Within r²SCAN, the lithium chromium sulfide LiCrS2 (P-3m1, no. 164) (at a temperature of 600 K) is found to have a frequency below which heat is carried in 100 nm grains (50%) of 135 cm-1 and a frequency below which heat is carried in 100 nm grains (90%) of 220 cm-1. the strontium manganese oxide Sr3Mn2O6 (I4/mmm, no. 139) (at a temperature of 600 K) was studied in r2SCAN+U, where its frequency below which heat is carried in 100 nm grains (50%) equals 96 cm-1 and its frequency below which heat is carried in 100 nm grains (90%) equals 358 cm-1. Within r2SCAN+U, Sc2VMoO6 (R3) (at 600 K) is found to have a frequency below which heat is carried in 100 nm grains (50%) of 105 cm-1 and a frequency below which heat is carried in 100 nm grains (90%) of 259 cm-1. Within r²SCAN, Mg2ZnSeS2 (Cmc21) (at 600 K) is found to have a frequency below which heat is carried in 100 nm grains (50%) of 62 cm-1 and a frequency below which heat is carried in 100 nm grains (90%) of 163 cm-1. the magnesium chromium selenide MgCrSe2 (P4/mmm, no. 123) (at a temperature of 600 K) was studied in r²SCAN, where its frequency below which heat is carried in 100 nm grains (50%) equals 83 cm-1 and its frequency below which heat is carried in 100 nm grains (90%) equals 135 cm-1. Within r2SCAN+rVV10, the cesium silver tantalum sulfide Cs2AgTaS4 (Fddd, no. 70) (at a temperature of 300 K) is found to have a frequency below which heat is carried in 100 nm grains (50%) of 30 cm-1 and a frequency below which heat is carried in 100 nm grains (90%) of 115 cm-1. Within r²SCAN, the lithium scandium sulfide LiScS2 (R-3m, no. 166) (at a temperature of 300 K) is found to have a frequency below which heat is carried in 100 nm grains (50%) of 119 cm-1 and a frequency below which heat is carried in 100 nm grains (90%) of 289 cm-1. GaSbO4 (Cmmm, no. 65) (at a temperature of 600 K) was studied in r²SCAN, where its frequency below which heat is carried in 100 nm grains (50%) equals 139 cm-1 and its frequency below which heat is carried in 100 nm grains (90%) equals 325 cm-1. Within r²SCAN, the strontium palladium oxide SrPd4O8 (R-3m, no. 166) (at a temperature of 600 K) is found to have a frequency below which heat is carried in 100 nm grains (50%) of 104 cm-1 and a frequency below which heat is carried in 100 nm grains (90%) of 320 cm-1. Within r²SCAN, the titanium nickel bismuth antimonide Ti3Ni4Bi2Sb2 (I-42m, no. 121) (at a temperature of 300 K) is found to have a frequency below which heat is carried in 100 nm grains (50%) of 59 cm-1 and a frequency below which heat is carried in 100 nm grains (90%) of 137 cm-1. PrTaO4 (P21/c) (at 300 K) was studied in r²SCAN, where its frequency below which heat is carried in 100 nm grains (50%) equals 78 cm-1 and its frequency below which heat is carried in 100 nm grains (90%) equals 315 cm-1. Within r²SCAN, YSbF8 (P21/m, no. 11) (at a temperature of 300 K) is found to have a frequency below which heat is carried in 100 nm grains (50%) of 51 cm-1 and a frequency below which heat is carried in 100 nm grains (90%) of 362 cm-1. AgGaGeSe4 (I-4, no. 82) (at a temperature of 600 K) was studied in r2SCAN+rVV10, where its frequency below which heat is carried in 100 nm grains (50%) equals 32 cm-1 and its frequency below which heat is carried in 100 nm grains (90%) equals 75 cm-1. Within r²SCAN, MgHgS2 (P-4m2) (at 300 K) is found to have a frequency below which heat is carried in 100 nm grains (50%) of 98 cm-1 and a frequency below which heat is carried in 100 nm grains (90%) of 186 cm-1. BaGe(AsO4)2 (C2/m, no. 12) (at a temperature of 600 K) was studied in r²SCAN, where its frequency below which heat is carried in 100 nm grains (50%) equals 105 cm-1 and its frequency below which heat is carried in 100 nm grains (90%) equals 462 cm-1. CuAl2CrTi2S8 (Cm) (at 600 K) was studied in r²SCAN, where its frequency below which heat is carried in 100 nm grains (50%) equals 63 cm-1 and its frequency below which heat is carried in 100 nm grains (90%) equals 144 cm-1. Within r²SCAN, Na3VOS3 (Cmc21, no. 36) (at a temperature of 300 K) is found to have a frequency below which heat is carried in 100 nm grains (50%) of 48 cm-1 and a frequency below which heat is carried in 100 nm grains (90%) of 221 cm-1. Within r²SCAN, the lithium rhodium sulfide LiRhS2 (P-3m1, no. 164) (at a temperature of 300 K) is found to have a frequency below which heat is carried in 100 nm grains (50%) of 122 cm-1 and a frequency below which heat is carried in 100 nm grains (90%) of 191 cm-1. Zn2MnTeO6 (C2/c) (at 300 K) was studied in r2SCAN+U, where its frequency below which heat is carried in 100 nm grains (50%) equals 67 cm-1 and its frequency below which heat is carried in 100 nm grains (90%) equals 171 cm-1. the cobalt manganese oxide CoMn3O8 (R-3m, no. 166) (at a temperature of 300 K) was studied in r2SCAN+U+rVV10, where its frequency below which heat is carried in 100 nm grains (50%) equals 170 cm-1 and its frequency below which heat is carried in 100 nm grains (90%) equals 325 cm-1. Within r2SCAN+rVV10, Ba2SrCaS4 (P2/m) (at 600 K) is found to have a frequency below which heat is carried in 100 nm grains (50%) of 54 cm-1 and a frequency below which heat is carried in 100 nm grains (90%) of 127 cm-1. Within r²SCAN, TmBi2O4Br (P4/mmm, no. 123) (at a temperature of 300 K) is found to have a frequency below which heat is carried in 100 nm grains (50%) of 71 cm-1 and a frequency below which heat is carried in 100 nm grains (90%) of 328 cm-1. LaNiBi (F-43m) (at 300 K) was studied in r²SCAN, where its frequency below which heat is carried in 100 nm grains (50%) equals 68 cm-1 and its frequency below which heat is carried in 100 nm grains (90%) equals 98 cm-1. NaAlP2S6 (Fdd2) (at 600 K) was studied in r²SCAN, where its frequency below which heat is carried in 100 nm grains (50%) equals 44 cm-1 and its frequency below which heat is carried in 100 nm grains (90%) equals 107 cm-1. Within r2SCAN+rVV10, SrIn2Se2S2 (Cccm, no. 66) (at a temperature of 300 K) is found to have a frequency below which heat is carried in 100 nm grains (50%) of 43 cm-1 and a frequency below which heat is carried in 100 nm grains (90%) of 115 cm-1. Within r²SCAN, NaLa2RuO6 (P21/c) (at 600 K) is found to have a frequency below which heat is carried in 100 nm grains (50%) of 54 cm-1 and a frequency below which heat is carried in 100 nm grains (90%) of 188 cm-1. Within r²SCAN, wurtzite-stannite Cu2CdSiSe4 (at a temperature of 300 K) is found to have a frequency below which heat is carried in 100 nm grains (50%) of 34 cm-1 and a frequency below which heat is carried in 100 nm grains (90%) of 76 cm-1. Ca7H12Cl2 (P-6, no. 174) (at a temperature of 600 K) was studied in r²SCAN, where its frequency below which heat is carried in 100 nm grains (50%) equals 99 cm-1 and its frequency below which heat is carried in 100 nm grains (90%) equals 171 cm-1. Within r2SCAN+rVV10, PaS2I (Pmmn, no. 59) (at a temperature of 300 K) is found to have a frequency below which heat is carried in 100 nm grains (50%) of 53 cm-1 and a frequency below which heat is carried in 100 nm grains (90%) of 212 cm-1. ZrGeTeSe3 (Cmc21) (at 600 K) was studied in r2SCAN+rVV10, where its frequency below which heat is carried in 100 nm grains (50%) equals 46 cm-1 and its frequency below which heat is carried in 100 nm grains (90%) equals 96 cm-1. the silver copper iron oxide Ag2CuFeO4 (P2/m, no. 10) (at a temperature of 600 K) was studied in r2SCAN+U, where its frequency below which heat is carried in 100 nm grains (50%) equals 115 cm-1 and its frequency below which heat is carried in 100 nm grains (90%) equals 249 cm-1. Ba2NdSbO6 (R-3, no. 148) (at a temperature of 300 K) was studied in r²SCAN, where its frequency below which heat is carried in 100 nm grains (50%) equals 130 cm-1 and its frequency below which heat is carried in 100 nm grains (90%) equals 400 cm-1.